DFT results

alpha-cristobalite SiO2 (101) surface, single silanol coverage 4.9 /nm², reaction Hf-O-H* + Zr(NMe2)4 → Hf-O-Zr(NMe2)3* + HNMe2 (next cycle's ligand exchange; following O-H* + HfCl4 → O-HfCl3* + HCl and then O-HfCl3* + H2O → O-HfCl2(OH)* + HCl and then O-HfCl2(OH)* + H2O → O-HfCl(OH)2* + HCl and then O-HfCl(OH)2* + H2O → O-Hf(OH)3* + HCl; the grafted Hf is bonded to one O and one OH of the surface), 1.63 nm² surface cell by r2SCAN+rVV10 → ΔE_ZPE of the intrinsic activation barrier (adsorbed state → TS) -0.06 eV, ΔZPE of the transition state relative to the separated reactants 0.01 eV, ZPE shift of the initial-state adsorption energy (before reaction) 0.07 eV, zero-point vibrational energy (ZPVE) correction to the reaction energy between separated reactants and separated products 0.09 eV
CH3CH2CH3 adsorbate on NiSi2(111), Si-terminated by rev-vdW-DF2 → zero-point energy change on adsorption (ΔZPE) 0.01 eV, sum of net atomic Bader charges over the adsorbate -0.04 e, ΔWF on adsorption, 1.15 nm² per adsorbate -0.09 eV, largest harmonic frequency of the adsorbed species 2999 cm^-1